Relaxed structures from a DFT study of the N-terminated rock-salt TaN(111) / fcc Ir(111) junction

They can include metastable forms and reference structures, such as a clean host or a free molecule. Learned potentials proposed many of the starting structures, and made any amorphous part.

The stack (19 Ir, 12 N and 12 Ta atoms), relaxed in r2SCAN under constraints:
43
Lattice="5.4111 0 0 -2.7056 4.6861 0 0 0 33" pbc="T T F"
Ta 1.804 0 6.5
Ta -0.902 1.562 6.5
Ta 1.804 3.124 6.5
N 3.607 0 7.76
N 0.902 1.562 7.76
N -1.804 3.124 7.76
Ta 0 0 9.021
Ta 2.706 1.562 9.021
Ta 0 3.124 9.021
N 1.705 0.154 10.291
N 4.484 1.473 10.258
N 1.91 3.092 10.275
Ta 0.813 4.567 11.534
Ta -1.63 3.133 11.56
Ta 0.824 1.692 11.661
N 2.711 1.559 12.713
N 2.718 4.651 12.704
N -0.13 3.422 13.06
Ta -0.839 1.573 13.923
Ta 1.802 3.103 14.021
Ta -0.82 4.61 14.961
N 0.868 1.624 15.126
N 3.523 2.93 15.147
N 3.862 0.006 15.166
Ir 3.372 0.518 17.099
Ir 0.604 1.048 17.107
Ir -1.195 3.061 17.079
Ir -0.852 1.562 19.288
Ir 1.873 1.575 19.274
Ir -2.23 3.913 19.273
Ir 0.504 3.876 19.284
Ir 0.504 2.343 21.512
Ir 3.198 2.343 21.506
Ir -0.854 4.683 21.513
Ir 1.851 4.676 21.508
Ir 0.496 0.778 23.712
Ir 3.202 0.778 23.712
Ir -0.857 3.121 23.712
Ir 1.849 3.121 23.712
Ir -0.857 1.559 25.938
Ir 1.849 1.559 25.938
Ir -2.209 3.902 25.938
Ir 0.496 3.902 25.938

The stack (19 Ir, 12 N and 12 Ta atoms), relaxed in r2SCAN under constraints:
43
Lattice="5.4111 0 0 -2.7056 4.6861 0 0 0 33" pbc="T T F"
Ta 1.804 0 6.5
Ta -0.902 1.562 6.5
Ta 1.804 3.124 6.5
N 3.607 0 7.76
N 0.902 1.562 7.76
N -1.804 3.124 7.76
Ta 0 0 9.021
Ta 2.706 1.562 9.021
Ta 0 3.124 9.021
N -0.718 1.555 10.291
N 1.725 3.2 10.274
N -0.967 4.621 10.256
Ta 3.55 2.991 11.535
Ta 3.53 0.156 11.556
Ta 1.055 1.56 11.66
N -0.004 3.127 12.714
N 2.669 4.681 12.705
N 3.03 1.6 13.059
Ta 1.784 0.058 13.921
Ta 1.788 3.115 14.02
Ta 4.406 1.594 14.955
N 0.976 1.564 15.126
N 0.777 4.516 15.148
N -1.923 3.348 15.167
Ir 3.25 0.501 17.07
Ir 0.609 1.047 17.099
Ir -1.23 3.178 17.093
Ir 4.497 0.03 19.274
Ir 1.775 0.051 19.289
Ir 0.427 2.415 19.273
Ir 3.1 2.383 19.288
Ir 0.419 0.843 21.52
Ir 3.131 0.832 21.518
Ir -0.938 3.176 21.518
Ir 1.772 3.181 21.503
Ir 1.771 1.616 23.713
Ir 4.476 1.616 23.713
Ir 0.418 3.959 23.713
Ir 3.123 3.959 23.713
Ir 1.771 0.054 25.939
Ir 4.476 0.054 25.939
Ir 0.418 2.397 25.939
Ir 3.123 2.397 25.939

The stack (20 Ir, 12 N and 12 Ta atoms), relaxed in r2SCAN under constraints:
44
Lattice="5.4111 0 0 -2.7056 4.6861 0 0 0 33" pbc="T T F"
Ta 1.804 0 6.5
Ta -0.902 1.562 6.5
Ta 1.804 3.124 6.5
N 3.607 0 7.76
N 0.902 1.562 7.76
N -1.804 3.124 7.76
Ta 0 0 9.021
Ta 2.706 1.562 9.021
Ta 0 3.124 9.021
N -0.9 4.685 10.106
N -0.903 1.586 10.332
N 1.805 3.111 10.33
Ta 3.449 0.008 11.552
Ta 0.991 1.41 11.575
Ta -1.722 3.295 11.583
N 5.281 0.004 12.779
N 2.759 1.69 12.757
N 0.058 3.01 12.752
Ta 4.455 1.542 14.161
Ta 1.75 3.15 14.185
N 3.554 0.006 15.073
N 0.867 1.601 15.097
N 3.577 3.094 15.095
Ta 1.674 0.005 15.974
Ir -2.349 4.664 18.212
Ir 0.392 4.664 18.213
Ir -0.978 2.317 18.292
Ir 1.729 2.336 18.262
Ir 1.738 0.764 20.449
Ir 4.441 0.787 20.501
Ir 0.38 3.111 20.464
Ir 3.083 3.11 20.464
Ir 0.387 1.55 22.701
Ir 3.08 1.55 22.703
Ir -0.973 3.892 22.679
Ir 1.733 3.892 22.683
Ir -0.976 2.332 24.901
Ir 1.73 2.332 24.901
Ir -2.328 4.675 24.901
Ir 0.377 4.675 24.901
Ir 1.73 0.769 27.126
Ir 4.435 0.769 27.126
Ir 0.377 3.113 27.126
Ir 3.083 3.113 27.126

The stack (19 Ir, 12 N and 12 Ta atoms), relaxed in r2SCAN under constraints:
43
Lattice="5.4111 0 0 -2.7056 4.6861 0 0 0 33" pbc="T T F"
Ta 1.804 0 6.5
Ta -0.902 1.562 6.5
Ta 1.804 3.124 6.5
N 3.607 0 7.76
N 0.902 1.562 7.76
N -1.804 3.124 7.76
Ta 0 0 9.021
Ta 2.706 1.562 9.021
Ta 0 3.124 9.021
N -0.972 4.613 10.19
N -0.804 1.672 10.307
N 1.828 3.125 10.293
Ta 3.56 0.114 11.405
Ta 1.064 1.501 11.599
Ta -1.784 3.222 11.709
N 0.092 3.093 12.741
N 5.263 0.179 12.815
N 2.931 1.575 12.878
Ta 1.806 0.018 13.928
Ta 1.883 3.164 14.011
Ta 4.513 1.522 14.467
N 1.008 1.591 15.074
N -1.775 3.212 15.105
N 0.881 4.606 15.142
Ir 1.268 2.133 17.027
Ir -1.42 2.544 16.989
Ir 0.228 4.652 17.055
Ir 0.005 3.074 19.146
Ir 1.352 0.704 19.173
Ir 4.092 0.749 19.181
Ir 2.677 3.077 19.175
Ir 0.004 1.523 21.411
Ir 2.711 1.52 21.412
Ir -1.35 3.867 21.407
Ir 1.363 3.868 21.41
Ir 1.358 2.302 23.611
Ir 4.064 2.302 23.611
Ir 0.006 4.645 23.611
Ir 2.711 4.645 23.611
Ir 1.358 0.74 25.836
Ir 4.064 0.74 25.836
Ir 0.006 3.083 25.836
Ir 2.711 3.083 25.836

The stack (19 Ir, 12 N and 12 Ta atoms), relaxed in r2SCAN under constraints:
43
Lattice="5.4111 0 0 -2.7056 4.6861 0 0 0 33" pbc="T T F"
Ta 1.804 0 6.5
Ta -0.902 1.562 6.5
Ta 1.804 3.124 6.5
N 3.607 0 7.76
N 0.902 1.562 7.76
N -1.804 3.124 7.76
Ta 0 0 9.021
Ta 2.706 1.562 9.021
Ta 0 3.124 9.021
N 1.772 3.026 10.194
N 1.802 0.022 10.286
N -0.862 1.703 10.307
Ta 3.733 0.019 11.415
Ta 3.476 3.246 11.595
Ta 0.971 1.615 11.705
N -0.071 3.18 12.741
N 2.936 1.535 12.81
N -0.113 0.201 12.891
Ta 1.814 3.131 13.938
Ta 1.796 0.09 13.993
Ta 4.475 1.545 14.481
N 0.973 1.623 15.112
N -1.837 3.236 15.073
N 0.834 4.624 15.142
Ir 0.177 1.584 16.979
Ir -1.502 3.712 17.025
Ir 1.197 4.064 17.045
Ir -0.048 3.076 19.141
Ir 1.326 0.715 19.169
Ir 3.999 0.778 19.17
Ir 2.634 3.054 19.171
Ir -0.056 1.507 21.403
Ir 2.641 1.504 21.389
Ir -1.419 3.841 21.418
Ir 1.29 3.853 21.409
Ir 1.291 2.289 23.602
Ir 3.997 2.289 23.602
Ir -0.061 4.632 23.602
Ir 2.644 4.632 23.602
Ir 1.291 0.727 25.827
Ir 3.997 0.727 25.827
Ir -0.061 3.07 25.827
Ir 2.644 3.07 25.827

The stack (20 Ir, 12 N and 12 Ta atoms), relaxed in r2SCAN under constraints:
44
Lattice="5.4111 0 0 -2.7056 4.6861 0 0 0 33" pbc="T T F"
Ta 1.804 0 6.5
Ta -0.902 1.562 6.5
Ta 1.804 3.124 6.5
N 3.607 0 7.76
N 0.902 1.562 7.76
N -1.804 3.124 7.76
Ta 0 0 9.021
Ta 2.706 1.562 9.021
Ta 0 3.124 9.021
N 1.803 3.123 10.102
N 1.802 0.021 10.329
N 4.511 1.551 10.33
Ta 0.985 1.732 11.581
Ta 3.447 3.131 11.55
Ta 0.989 4.532 11.573
N 0.059 0.124 12.755
N 2.766 1.447 12.751
N -0.13 3.128 12.776
Ta 4.465 1.587 14.179
Ta -0.948 4.666 14.169
N 3.581 0.03 15.086
N 0.873 1.535 15.09
N 3.567 3.129 15.076
Ta 1.686 3.126 15.981
Ir 1.746 0.87 18.239
Ir 0.366 3.23 18.204
Ir 3.117 3.227 18.205
Ir 4.45 0.89 18.286
Ir 0.399 0.092 20.467
Ir 3.097 0.096 20.469
Ir -0.957 2.404 20.513
Ir 1.753 2.431 20.451
Ir 1.747 0.863 22.688
Ir 4.454 0.857 22.718
Ir 0.399 3.208 22.693
Ir 3.097 3.209 22.693
Ir 0.395 1.651 24.904
Ir 3.101 1.651 24.904
Ir -0.958 3.994 24.904
Ir 1.748 3.994 24.904
Ir 0.395 0.089 27.13
Ir 3.101 0.089 27.13
Ir -0.958 2.432 27.13
Ir 1.748 2.432 27.13

The stack (20 Ir, 12 N and 12 Ta atoms), relaxed in r2SCAN under constraints:
44
Lattice="5.4111 0 0 -2.7056 4.6861 0 0 0 33" pbc="T T F"
Ta 1.804 0 6.5
Ta -0.902 1.562 6.5
Ta 1.804 3.124 6.5
N 3.607 0 7.76
N 0.902 1.562 7.76
N -1.804 3.124 7.76
Ta 0 0 9.021
Ta 2.706 1.562 9.021
Ta 0 3.124 9.021
N -0.902 1.561 10.106
N 1.802 3.134 10.334
N -0.899 4.684 10.327
Ta 3.69 0.165 11.578
Ta 0.73 1.562 11.566
Ta -1.707 2.979 11.571
N 2.573 1.559 12.763
N 0.06 3.249 12.761
N -2.633 4.577 12.759
Ta 1.801 3.126 14.14
Ta 1.801 0.005 14.216
N 0.904 1.573 15.082
N 3.596 3.13 15.082
N 0.903 4.678 15.084
Ta 4.503 1.566 15.987
Ir 0.45 2.324 18.224
Ir 3.141 2.328 18.223
Ir 1.791 4.659 18.226
Ir -0.911 4.667 18.266
Ir 0.441 0.758 20.443
Ir 3.148 0.767 20.444
Ir -0.903 3.103 20.443
Ir 1.796 3.108 20.508
Ir 1.795 1.537 22.686
Ir 4.501 1.542 22.668
Ir 0.438 3.889 22.686
Ir 3.154 3.887 22.687
Ir 0.442 2.325 24.89
Ir 3.147 2.325 24.89
Ir -0.911 4.668 24.89
Ir 1.794 4.668 24.89
Ir 0.442 0.763 27.116
Ir 3.147 0.763 27.116
Ir -0.911 3.106 27.116
Ir 1.794 3.106 27.116

The stack (20 Ir, 12 N and 12 Ta atoms), relaxed in r2SCAN under constraints:
44
Lattice="5.4111 0 0 -2.7056 4.6861 0 0 0 33" pbc="T T F"
Ta 1.804 0 6.5
Ta -0.902 1.562 6.5
Ta 1.804 3.124 6.5
N 3.607 0 7.76
N 0.902 1.562 7.76
N -1.804 3.124 7.76
Ta 0 0 9.021
Ta 2.706 1.562 9.021
Ta 0 3.124 9.021
N 4.505 1.567 10.237
N 1.801 3.122 10.226
N -0.898 4.682 10.236
Ta 3.492 0.21 11.649
Ta 0.787 1.357 11.643
Ta -1.561 3.127 11.655
N 2.642 1.677 12.696
N 0.133 3.125 12.697
N 2.642 4.575 12.695
Ta 1.805 3.125 14.025
N 0.917 1.589 15.128
N 3.58 3.124 15.129
N 0.92 4.662 15.129
Ta 1.805 0.001 15.929
Ta -0.9 1.563 15.942
Ir 0.451 0.764 18.224
Ir 3.144 0.79 18.227
Ir -0.887 3.13 18.227
Ir 1.805 3.124 18.343
Ir -0.899 1.563 20.517
Ir 1.806 1.567 20.5
Ir 0.458 3.905 20.5
Ir 3.156 3.903 20.5
Ir 1.804 0 22.711
Ir 0.453 2.343 22.732
Ir 3.157 2.344 22.732
Ir 1.804 4.685 22.732
Ir 0.452 0.782 24.932
Ir 3.157 0.782 24.932
Ir -0.901 3.125 24.932
Ir 1.804 3.125 24.932
Ir -0.901 1.563 27.158
Ir 1.804 1.563 27.158
Ir -2.254 3.906 27.158
Ir 0.452 3.906 27.158

The stack (20 Ir, 12 N and 12 Ta atoms), relaxed in r2SCAN under constraints:
44
Lattice="5.4111 0 0 -2.7056 4.6861 0 0 0 33" pbc="T T F"
Ta 1.804 0 6.5
Ta -0.902 1.562 6.5
Ta 1.804 3.124 6.5
N 3.607 0 7.76
N 0.902 1.562 7.76
N -1.804 3.124 7.76
Ta 0 0 9.021
Ta 2.706 1.562 9.021
Ta 0 3.124 9.021
N -0.828 1.699 10.275
N 1.884 2.993 10.273
N -1.057 4.681 10.275
Ta 3.607 0.002 11.274
Ta 0.9 1.564 11.832
Ta -1.805 3.126 11.858
N 5.389 0.006 12.536
N 2.712 1.542 12.536
N 0.014 3.141 12.536
N 3.611 3.113 15.318
N 0.91 1.565 15.448
N 0.895 4.669 15.459
Ta 4.494 1.575 16.235
Ta 1.853 3.122 16.247
Ta -0.927 4.646 16.24
Ir -0.371 0.684 18.526
Ir -1.756 3.077 18.488
Ir 2.323 0.785 18.563
Ir 0.894 3.072 18.583
Ir 0.946 1.513 20.815
Ir 3.684 1.522 20.82
Ir 2.289 3.833 20.824
Ir -0.425 3.883 20.825
Ir -0.402 2.304 23.045
Ir 2.301 2.289 23.045
Ir -1.77 4.641 23.046
Ir 0.945 4.64 23.041
Ir -0.406 0.736 25.244
Ir 2.299 0.736 25.244
Ir -1.759 3.079 25.244
Ir 0.947 3.079 25.244
Ir 0.947 1.517 27.469
Ir 3.652 1.517 27.469
Ir -0.406 3.86 27.469
Ir 2.299 3.86 27.469

The stack (20 Ir, 12 N and 12 Ta atoms), relaxed in r2SCAN under constraints:
44
Lattice="5.4111 0 0 -2.7056 4.6861 0 0 0 33" pbc="T T F"
Ta 1.804 0 6.5
Ta -0.902 1.562 6.5
Ta 1.804 3.124 6.5
N 3.607 0 7.76
N 0.902 1.562 7.76
N -1.804 3.124 7.76
Ta 0 0 9.021
Ta 2.706 1.562 9.021
Ta 0 3.124 9.021
N 4.506 1.566 10.238
N 1.802 3.122 10.226
N -0.899 4.683 10.236
Ta 3.49 0.209 11.649
Ta 0.787 1.357 11.643
Ta -1.562 3.128 11.654
N 2.642 1.677 12.696
N 0.132 3.125 12.697
N 2.641 4.575 12.695
Ta 1.804 3.125 14.025
N 0.916 1.589 15.127
N 3.58 3.124 15.128
N 0.919 4.663 15.128
Ta 1.805 0.001 15.929
Ta -0.901 1.563 15.941
Ir 0.451 0.765 18.223
Ir 3.144 0.791 18.227
Ir -0.887 3.131 18.227
Ir 1.805 3.125 18.343
Ir -0.899 1.564 20.517
Ir 1.806 1.568 20.499
Ir 0.458 3.906 20.499
Ir 3.156 3.904 20.499
Ir 1.804 0.001 22.71
Ir 4.51 0 22.731
Ir 0.453 2.344 22.732
Ir 3.157 2.345 22.731
Ir 0.452 0.784 24.932
Ir 3.157 0.784 24.932
Ir -0.901 3.127 24.932
Ir 1.805 3.127 24.932
Ir -0.901 1.565 27.157
Ir 1.805 1.565 27.157
Ir -2.253 3.908 27.157
Ir 0.452 3.908 27.157

The stack (19 Ir, 12 N and 12 Ta atoms), relaxed in r2SCAN under constraints:
43
Lattice="5.4111 0 0 -2.7056 4.6861 0 0 0 33" pbc="T T F"
Ta 1.804 0 6.5
Ta -0.902 1.562 6.5
Ta 1.804 3.124 6.5
N 3.607 0 7.76
N 0.902 1.562 7.76
N -1.804 3.124 7.76
Ta 0 0 9.021
Ta 2.706 1.562 9.021
Ta 0 3.124 9.021
N -0.808 1.498 10.299
N 1.682 3.297 10.3
N -0.876 4.623 10.252
Ta 3.528 3.024 11.384
Ta 1.099 1.57 11.465
Ta 3.518 0.132 11.67
N 0.017 0.043 12.736
N -0.012 3.129 12.731
N 2.691 1.771 12.92
Ta 1.823 0.077 14.126
Ta -0.89 1.64 14.175
Ta 1.833 3.209 14.301
N 0.029 0.145 15.291
N 2.742 1.601 15.331
N -0.03 3.217 15.277
Ir 2.051 1.613 17.18
Ir 0.302 3.74 17.171
Ir -2.404 4.19 17.152
Ir 1.779 0.042 19.301
Ir 4.463 0.06 19.326
Ir 0.428 2.361 19.332
Ir 3.159 2.403 19.339
Ir 0.429 0.834 21.559
Ir 3.138 0.829 21.557
Ir -0.928 3.174 21.562
Ir 1.781 3.175 21.563
Ir -0.925 1.612 23.762
Ir 1.78 1.612 23.762
Ir -2.278 3.955 23.762
Ir 0.428 3.955 23.762
Ir 1.781 0.05 25.988
Ir 4.486 0.05 25.988
Ir 0.428 2.393 25.988
Ir 3.133 2.393 25.988

The stack (20 Ir, 12 N and 12 Ta atoms), relaxed in r2SCAN under constraints:
44
Lattice="5.4111 0 0 -2.7056 4.6861 0 0 0 33" pbc="T T F"
Ta 1.804 0 6.5
Ta -0.902 1.562 6.5
Ta 1.804 3.124 6.5
N 3.607 0 7.76
N 0.902 1.562 7.76
N -1.804 3.124 7.76
Ta 0 0 9.021
Ta 2.706 1.562 9.021
Ta 0 3.124 9.021
N 1.742 0.031 10.193
N -0.842 1.603 10.195
N 1.807 3.054 10.194
Ta 3.61 0.002 11.354
Ta 0.9 1.566 11.683
N 5.392 0.027 12.562
N 2.692 1.534 12.561
N 0.031 3.129 12.564
Ta -1.804 3.125 13.184
N -1.804 3.125 15.194
N 3.606 0.002 15.524
N 0.905 1.564 15.536
Ta 4.494 1.587 16.35
Ta 1.833 3.132 16.352
Ta -0.913 4.661 16.352
Ir -0.416 0.726 18.627
Ir 2.279 0.835 18.633
Ir 0.839 3.115 18.629
Ir 3.608 3.121 18.554
Ir 0.901 1.561 20.9
Ir 3.644 1.568 20.901
Ir -0.474 3.934 20.902
Ir 2.241 3.869 20.901
Ir 0.892 0 23.125
Ir -0.448 2.349 23.125
Ir 2.257 2.334 23.125
Ir 0.901 4.685 23.118
Ir 2.253 0.78 25.324
Ir 4.959 0.78 25.324
Ir 0.901 3.123 25.324
Ir 3.606 3.123 25.324
Ir 0.901 1.561 27.549
Ir 3.606 1.561 27.549
Ir -0.452 3.904 27.549
Ir 2.254 3.904 27.549

One of the parted halves (12 N and 12 Ta atoms), relaxed in r2SCAN with the first 9 atoms held:
24
Lattice="5.4111 0 0 -2.7056 4.6861 0 0 0 33" pbc="T T F"
Ta 1.804 0 6.5
Ta -0.902 1.562 6.5
Ta 1.804 3.124 6.5
N 3.607 0 7.76
N 0.902 1.562 7.76
N -1.804 3.124 7.76
Ta 0 0 9.021
Ta 2.706 1.562 9.021
Ta 0 3.124 9.021
N 1.742 0.027 10.192
N -0.847 1.604 10.193
N 1.811 3.057 10.192
Ta 3.61 0.001 11.354
Ta 0.9 1.566 11.665
N -0.014 0.031 12.565
N 2.685 1.536 12.564
N 0.032 3.123 12.567
Ta 3.606 3.125 13.175
N 3.604 3.125 15.197
N 0.901 4.68 15.411
N 0.898 1.557 16.045
Ta 4.383 1.563 16.355
Ta 1.864 3.219 16.362
Ta -0.844 4.578 16.362

One of the parted halves (12 N and 12 Ta atoms), relaxed in r2SCAN with the first 9 atoms held:
24
Lattice="5.4111 0 0 -2.7056 4.6861 0 0 0 33" pbc="T T F"
Ta 1.804 0 6.5
Ta -0.902 1.562 6.5
Ta 1.804 3.124 6.5
N 3.607 0 7.76
N 0.902 1.562 7.76
N -1.804 3.124 7.76
Ta 0 0 9.021
Ta 2.706 1.562 9.021
Ta 0 3.124 9.021
N 1.766 3.066 10.162
N 1.898 0.012 10.291
N -0.934 1.644 10.29
Ta 3.492 3.245 11.538
Ta 1.068 4.648 11.549
Ta 0.923 1.593 11.572
N 2.824 1.509 12.778
N -0.105 3.195 12.775
N 0.112 0.18 12.902
Ta 1.847 3.2 13.896
Ta 1.828 0.054 14.321
Ta -0.864 1.611 14.32
N 3.646 0.05 15.063
N 0.954 1.648 15.052
N -1.776 3.179 15.065

One of the parted halves (20 Ir atoms), relaxed in r2SCAN with the first 8 atoms held:
20
Lattice="5.4111 0 0 -2.7056 4.6861 0 0 0 33" pbc="T T F"
Ir 2.253 0.78 25.324
Ir 4.959 0.78 25.324
Ir 0.901 3.123 25.324
Ir 3.606 3.123 25.324
Ir 0.901 1.561 27.549
Ir 3.606 1.561 27.549
Ir -0.452 3.904 27.549
Ir 2.254 3.904 27.549
Ir -0.448 0.78 18.706
Ir 2.258 0.78 18.706
Ir -1.8 3.124 18.706
Ir 0.905 3.123 18.706
Ir 0.908 1.563 20.885
Ir 3.613 1.563 20.885
Ir -0.445 3.906 20.885
Ir 2.26 3.906 20.885
Ir 0.904 0 23.108
Ir 3.609 0 23.108
Ir -0.449 2.343 23.108
Ir 2.257 2.343 23.109

The stack (19 Ir, 12 N and 12 Ta atoms), relaxed in r2SCAN under constraints:
43
Lattice="5.4111 0 0 -2.7056 4.6861 0 0 0 33" pbc="T T F"
Ta 1.804 0 6.5
Ta -0.902 1.562 6.5
Ta 1.804 3.124 6.5
N 3.607 0 7.76
N 0.902 1.562 7.76
N -1.804 3.124 7.76
Ta 0 0 9.021
Ta 2.706 1.562 9.021
Ta 0 3.124 9.021
N 1.804 0 10.281
N -0.902 1.562 10.281
N 1.804 3.124 10.281
Ta 3.607 0 11.542
Ta 0.902 1.562 11.542
Ta -1.804 3.124 11.542
N 0 0 12.802
N 2.706 1.562 12.802
N 0 3.124 12.802
Ta -0.914 1.586 14.099
Ta 1.792 3.1 14.113
Ta -0.871 4.682 14.13
N 3.626 0.011 15.111
N 0.901 1.547 15.108
N 3.593 3.127 15.111
Ir 0.207 1.555 16.999
Ir -1.458 3.746 16.991
Ir 1.277 4.089 16.997
Ir 0.013 0.006 19.114
Ir 2.697 0.018 19.144
Ir -1.341 2.326 19.145
Ir 1.386 2.361 19.144
Ir 1.369 0.791 21.378
Ir 4.068 0.791 21.378
Ir 0.012 3.133 21.38
Ir 2.718 3.131 21.38
Ir 0.011 1.571 23.581
Ir 2.717 1.571 23.581
Ir -1.341 3.914 23.581
Ir 1.364 3.914 23.581
Ir 0.011 0.009 25.807
Ir 2.717 0.009 25.807
Ir -1.341 2.352 25.807
Ir 1.364 2.352 25.807

The stack (19 Ir, 12 N and 12 Ta atoms), relaxed in r2SCAN under constraints:
43
Lattice="5.4111 0 0 -2.7056 4.6861 0 0 0 33" pbc="T T F"
Ta 1.804 0 6.5
Ta -0.902 1.562 6.5
Ta 1.804 3.124 6.5
N 3.607 0 7.76
N 0.902 1.562 7.76
N -1.804 3.124 7.76
Ta 0 0 9.021
Ta 2.706 1.562 9.021
Ta 0 3.124 9.021
N 1.804 0 10.281
N -0.902 1.562 10.281
N 1.804 3.124 10.281
Ta 3.607 0 11.542
Ta 0.902 1.562 11.542
Ta -1.804 3.124 11.542
N 0 0 12.802
N 2.706 1.562 12.802
N 0 3.124 12.802
Ta 1.79 0.018 14.109
Ta 4.498 1.54 14.132
Ta 1.829 3.123 14.111
N 0.895 1.563 15.113
N -1.799 3.135 15.114
N 0.903 4.67 15.112
Ir 1.246 2.184 16.988
Ir -1.427 2.507 16.983
Ir 0.192 4.666 16.988
Ir 1.347 0.749 19.136
Ir 4.089 0.784 19.135
Ir 0.001 3.12 19.108
Ir 2.687 3.141 19.133
Ir 2.707 4.681 21.348
Ir 1.353 2.333 21.377
Ir 4.057 2.343 21.376
Ir 0.007 4.683 21.378
Ir 0.003 1.557 23.568
Ir 2.709 1.557 23.568
Ir -1.349 3.9 23.568
Ir 1.356 3.9 23.568
Ir 1.356 0.776 25.794
Ir 4.062 0.776 25.794
Ir 0.003 3.119 25.794
Ir 2.709 3.119 25.794

The stack (20 Ir, 12 N and 12 Ta atoms), relaxed in r2SCAN under constraints:
44
Lattice="5.4111 0 0 -2.7056 4.6861 0 0 0 33" pbc="T T F"
Ta 1.804 0 6.5
Ta -0.902 1.562 6.5
Ta 1.804 3.124 6.5
N 3.607 0 7.76
N 0.902 1.562 7.76
N -1.804 3.124 7.76
Ta 0 0 9.021
Ta 2.706 1.562 9.021
Ta 0 3.124 9.021
N 1.804 0 10.281
N -0.902 1.562 10.281
N 1.804 3.124 10.281
Ta 3.607 0 11.542
Ta 0.902 1.562 11.542
Ta -1.804 3.124 11.542
N 0 0 12.802
N 2.706 1.562 12.802
N 0 3.124 12.802
Ta 1.809 3.121 13.974
Ta -0.915 4.679 14.03
Ta 4.539 1.509 14.363
N 0.995 1.592 15.117
N 3.6 3.118 15.096
N 0.844 4.614 15.11
Ir 4.063 2.291 16.999
Ir 1.36 2.158 17.124
Ir 0.129 4.57 17.099
Ir 2.756 4.561 17.258
Ir 4.099 0.702 19.333
Ir 0.037 3.018 19.323
Ir 1.405 0.66 19.357
Ir 2.725 3.006 19.363
Ir 0.031 1.456 21.569
Ir 2.742 1.456 21.559
Ir -1.316 3.801 21.572
Ir 1.383 3.797 21.577
Ir 1.386 2.235 23.778
Ir 4.092 2.235 23.778
Ir 0.034 4.578 23.778
Ir 2.739 4.578 23.778
Ir 1.386 0.673 26.003
Ir 4.092 0.673 26.003
Ir 0.034 3.016 26.003
Ir 2.739 3.016 26.003
